Q: What does PBEsol (partly with r²SCAN force constants) + T-matrix and Boltzmann transport give for Ir substituting for In (Ir_{In}) in indium gallium zinc oxide (space group R3m, rhombohedral) (ordered model, neutral, averaged over directions) (remark: the same calculation in r2SCAN missed its lab check; the real, disordered material conducts heat much less well)?
A: The concentration of defects at which the phonon thermal conductivity at room temperature falls by 10% is 2e+20 per cm³.

Q: What does HSE06 (partly with r²SCAN force constants) + T-matrix and Boltzmann transport give for the Ti interstitial (Ti_{i}) in 2H-aluminum nitride (charge +2, 2 unpaired electrons, no free-carrier scattering, averaged over directions) (remark: the same calculation in r2SCAN missed its lab check on dopants that give free carriers; the defect's scattering is probably a little low; leaves out scattering by the defect's spin or reorientation)?
A: The concentration of defects at which the phonon thermal conductivity at room temperature falls by 10% is 5.2e+18 per cm³ and the concentration of defects at which the phonon thermal conductivity at room temperature falls by 50% is 7.1e+19 per cm³.

Q: What does HSE06 (partly with r²SCAN force constants) + T-matrix and Boltzmann transport give for the C interstitial (C_{i}) in beta-gallium oxide (charge +4, no free-carrier scattering, averaged over directions) (remark: the same calculation in r2SCAN missed its lab check on dopants that give free carriers; the defect's scattering is probably a little low; rough, as a distortion around the defect is nearly unstable)?
A: The concentration of defects at which the phonon thermal conductivity at room temperature falls by 10% is 6.9e+18 per cm³ and the concentration of defects at which the phonon thermal conductivity at room temperature falls by 50% is 1.2e+20 per cm³.